Calculations on Y3Ta2N5O2 (I4/mmm) with EV93 yield a computed band gap of 0.61 eV.
With LAK, we obtain for TiPtNiGa (F-43m) a volume of 14.4 Å³/atom.
Calculations on HgMg4S5 (I-4) with HSE06+BSE yield a reflectance at 589 nm of 17.32 % and a refractive index at 589 nm of 2.426.
Calculations on TlSnBi (R3m) with HSE06 yield a computed band gap of 0.00 eV.
Calculations on Cs3InF6 (I4/mmm) (on the lattice of Cs3TlF6) with r²SCAN yield a computed smallest direct gap of 5.916 eV.
With MS1, we obtain for Mg6TiO8 (Fm-3m) (-1% uniaxial strain along [001]) a hole mass (harmonic mean over directions) of 2.025 m_e.
Calculations on Ba2InGaO5 (Cm) (-0.5% biaxial strain in the (001) plane) with mBJ yield a mean electron mass of 0.45 m_e.
Calculations on Cd6TiO8 (Fm-3m) (at 2 GPa) with PBEsol (remark: doubtful: the gap is so narrow that the bands may be inverted) yield a hole mass (harmonic mean over directions) of 0.841 m_e.